CH₃(ads) on (Al,Ir)-terminated IrAl(110) with preadsorbed Al (9.8 nm⁻²) (periodic surface cell of 1.02 square nanometres) was studied in rev-vdW-DF2 (remark: the search may have missed a lower arrangement of the layer), where its shortest bond from adsorbate C to surface Al equals 1.97 Å and its C-H bond length within the adsorbate equals 1.10 Å.

Al(iPr-amd)(C2H5)2 adsorbed on Al-terminated Ni2Al3(10-11) (iPr-amd: N,N'-diisopropylacetamidinate) was studied in rev-vdW-DF2 (remark: some starts fell apart, so it may be short-lived), where its shortest bond from adsorbate C to surface Al equals 2.07 Å, its shortest bond from adsorbate N to surface Al equals 2.04 Å, its longest Al-C bond length within the adsorbate equals 2.49 Å, its longest C-C bond length within the adsorbate equals 1.54 Å, its longest Al-N bond length within the adsorbate equals 2.00 Å and its longest C-N bond length within the adsorbate equals 1.58 Å.

C2 adsorbed on Al/Co-terminated CoAl(110) precovered with 3.3 I per nm² (0.91 nm² cell) was studied in rev-vdW-DF2, where its shortest bond from adsorbate C to surface Al equals 1.95 Å, its shortest bond from adsorbate C to surface Co equals 2.09 Å and its C-C bond length within the adsorbate equals 1.31 Å.